crystal, space group, functional, result
orthorhombic MgSeO4, Imma, "a calculation of effective masses (r²SCAN on HSE06's structure, without spin-orbit coupling)", "density-of-states mass of the electrons 0.51 mₑ; density-of-states mass of the holes 6.49 mₑ; mean hole mass 2.88 mₑ; electrons' least distance to the next band, among the states near their edge 0.73 eV; electron mass in the lightest direction 0.39 mₑ; electron mass in the heaviest direction 0.61 mₑ"
ScSnS3, R-3, "r²SCAN, without spin-orbit coupling, at 300 K", density-of-states mass of the electrons 3.28 mₑ; density-of-states mass of the holes 3.85 mₑ
monoclinic Sn4Ge4SeS7, P21, r²SCAN, "density-of-states mass of the electrons 0.53 mₑ; density-of-states mass of the holes 0.74 mₑ; electrons' least distance to the next band, among the states near their edge 0.02 eV; electron mass in the lightest direction 0.30 mₑ; electron mass in the heaviest direction 0.60 mₑ; distance from the electrons' edge to the other spin's 0.00 eV"
tetragonal K4TeO5, I4, r²SCAN, "density-of-states mass of the electrons 0.61 mₑ; density-of-states mass of the holes 28.59 mₑ; electrons' least distance to the next band, among the states near their edge 3.46 eV; electron mass in the lightest direction 0.61 mₑ; electron mass in the heaviest direction 0.66 mₑ; distance from the electrons' edge to the other spin's 0.00 eV"
monoclinic La2NiMnO6 (lanthanum nickel manganese oxide), P21/c, r²SCAN+U, "density-of-states mass of the electrons 1.09 mₑ; density-of-states mass of the holes 1.48 mₑ; electrons' least distance to the next band, among the states near their edge 0.00 eV; electron mass in the lightest direction 1.09 mₑ; electron mass in the heaviest direction 1.62 mₑ; distance from the electrons' edge to the other spin's 1.04 eV"
tetragonal KAg2SbS4, I-42m, r²SCAN, "density-of-states mass of the electrons 0.27 mₑ; density-of-states mass of the holes 0.67 mₑ; electrons' least distance to the next band, among the states near their edge 2.11 eV; electron mass in the lightest direction 0.27 mₑ; electron mass in the heaviest direction 0.32 mₑ; distance from the electrons' edge to the other spin's 0.00 eV"
cubic Ca3In2Si3O12, Ia-3d, r²SCAN, "density-of-states mass of the electrons 0.44 mₑ; density-of-states mass of the holes 24.37 mₑ; electrons' least distance to the next band, among the states near their edge 1.33 eV; electron mass in the lightest direction 0.44 mₑ; electron mass in the heaviest direction 0.44 mₑ; distance from the electrons' edge to the other spin's 0.00 eV"
tetragonal Zr3GeO8, I-42m, r²SCAN, "density-of-states mass of the electrons 2.82 mₑ; density-of-states mass of the holes 4.11 mₑ; electrons' least distance to the next band, among the states near their edge 0.00 eV; electron mass in the lightest direction 1.17 mₑ; electron mass in the heaviest direction 3.78 mₑ; distance from the electrons' edge to the other spin's 0.00 eV"
Fe2HfGe, Fm-3m, "r²SCAN+rVV10, without spin-orbit coupling, at 300 K", density-of-states mass of the electrons 8.22 mₑ; density-of-states mass of the holes 0.84 mₑ
tetragonal MgGa2SiAs4, I-4, "r²SCAN+rVV10, without spin-orbit coupling, at 300 K", density-of-states mass of the electrons 0.18 mₑ; density-of-states mass of the holes 1.15 mₑ
cubic Ca3Sc2Ge3O12, Ia-3d, r²SCAN, "density-of-states mass of the electrons 0.47 mₑ; density-of-states mass of the holes 5.21 mₑ; electrons' least distance to the next band, among the states near their edge 1.07 eV; electron mass in the lightest direction 0.48 mₑ; electron mass in the heaviest direction 0.48 mₑ; distance from the electrons' edge to the other spin's 0.00 eV"
TmTh2Pt2AgSn3, P3m1, "r²SCAN, without spin-orbit coupling, at 300 K", density-of-states mass of the electrons 1.82 mₑ; density-of-states mass of the holes 0.87 mₑ
orthorhombic BaAu2GeS4, I222, r²SCAN, "density-of-states mass of the electrons 0.35 mₑ; density-of-states mass of the holes 0.70 mₑ; electrons' least distance to the next band, among the states near their edge 1.49 eV; electron mass in the lightest direction 0.28 mₑ; electron mass in the heaviest direction 0.42 mₑ; distance from the electrons' edge to the other spin's 0.00 eV"
tetragonal Ba2SnO2S2, I4/mmm, r²SCAN+rVV10, "density-of-states mass of the electrons 0.30 mₑ; density-of-states mass of the holes 2.94 mₑ; electrons' least distance to the next band, among the states near their edge 2.77 eV; electron mass in the lightest direction 0.17 mₑ; electron mass in the heaviest direction 0.41 mₑ; distance from the electrons' edge to the other spin's 0.00 eV"
Ba2ZnS3, Pnma, r²SCAN, "density-of-states mass of the electrons 0.69 mₑ; density-of-states mass of the holes 1.87 mₑ; electrons' least distance to the next band, among the states near their edge 0.19 eV; electron mass in the lightest direction 0.31 mₑ; electron mass in the heaviest direction 1.13 mₑ; distance from the electrons' edge to the other spin's 0.00 eV"
hexagonal GaAlGeSiAs2, P63mc, "r²SCAN+rVV10, without spin-orbit coupling, at 300 K", density-of-states mass of the electrons 2.86 mₑ; density-of-states mass of the holes 0.85 mₑ